DFT (r2SCAN) predicts that CaSc2Te4 (P2/m) has a r2SCAN Boltzmann-transport lattice thermal conductivity κ_l along the best-conducting direction at 300 K of 4.89 W/m-K.
DFT (r2SCAN) gives La3AlTe6 (Cmc21) an EPC constant λ at an n-type doping level of 0.1 electrons/atom (r2SCAN) of 0.36, a logarithmic average phonon frequency ω_log at a doping of 0.1 electrons per atom in r2SCAN of 9.9 meV, a r2SCAN superconducting transition temperature from anisotropic theory with 0.1 added electrons per atom of 0.2 K and a r2SCAN superconducting transition temperature at a doping of 0.1 electrons per atom of 0.2 K.
DFT (r2SCAN) gives Ta2Mn (I4/mmm) a spectral bandwidth of optical hyperbolicity of 0.00 eV, a chroma C* of 2, a L* of 82, an a* value of 0.00, a color coordinate b* of -2 and a lowest of the three principal plasma energies of 3.95 eV.
hybrid DFT (HSE06) gives InAlP2 (P-4m2) a net magnetic moment μ of 0.0 Bohr magnetons per atom.
r2SCAN+rVV10 gives ZnAl10O16 (R3m) a density of 3.94 g/cm3, a ΔE vs. competing phases of 35 meV/atom and a cohesive energy (E_coh) of 6.36 eV atom⁻¹.
r2SCAN+DMFT at 600 K with a fixed double counting, paramagnetic, with an assumed rate for phonons predicts that Fe6Ga2B (Fm-3m) (double counting: fixed, bands: r2scan, kelvin: 600) has a ρ(T = 600 K) calculated within DMFT of 110 micro-ohm cm.
hybrid DFT (HSE06) gives Pb4SiS6 (Cc) a calculated E_g of 2.3 eV.
r2SCAN+rVV10 predicts that K3TiS3 (C2/m) has a bulk modulus B of 25 GPa.
r2SCAN, with independent particles gives Sc3ZrO (P4/mmm) an extinction coefficient k of the film at 193 nm of 1.53 and a film refractive index at 193 nm of 1.13.
anisotropic Eliashberg theory in r2SCAN gives Ti2BN (Cmcm) an anisotropic Eliashberg Tc with the r2SCAN functional (incl. SOC correction, if any) of 2.0 K.
perturbation theory (r2SCAN) gives YScSe3 (Cmcm) an electronic contribution to the dielectric constant as entered in AMSET of 8.9.
hybrid DFT (HSE06) gives cobalt sulfarsenide (CoAsS) (P213) a calculated min. direct gap of 2.09 eV and a calculated fundamental gap including spin–orbit effects of 1.72 eV. In the lab, CoAsS (cobaltite, Pca21) shows a band gap of 0.6 eV (298 K).
DFT (r2SCAN) predicts that AgCu2SbS4 (I-42m) has a formation energy per atom of -0.3 eV atom⁻¹.
r2SCAN, for the best-conducting or the mean polarisation predicts that CaZn2 (P63/mmc) has an energy of the lowest-lying plasmon mode for the most conducting or the mean polarization of 11.43 eV.
r2SCAN+U with the gap of HSE06, with independent particles gives Li3Hf2V3O10 (P-1) (gap: HSE06, wavelength: 193, period: 100, width: 30, height: 150) a film refractive index at 193 nm of 2.30 and an extinction coefficient k of the film at 193 nm of 0.30.
DFT-PBEsol gives La3Au2N (Cmcm) a cell volume per atom of 25 Å³/atom.